Simulation summary

MoSSe bilayer (SeMoS/SMoSe from the bottom) at the half-way registry between AbA BcB and AbA CaC, P = 1 GPa along the layer normal, ABC notation starting at the bottom, uppercase for anion sites by HSE06-D3(BJ) on r²SCAN+rVV10 geometries (remark: not checked against measurements; sensitive to the layer spacing, which this method didn't relax) -> total energy (enthalpy under pressure) referenced to AbA BcB stacking 31.80 meV per unit cell